compound  space group  case  method  calculated band gap [eV]
AuCl3  P21/c, No. 14  +4.5% [001]/[010] shear strain  rev-vdW-DF2  1.02
CaMgAu4  F-43m, No. 216  -  LDA  0.00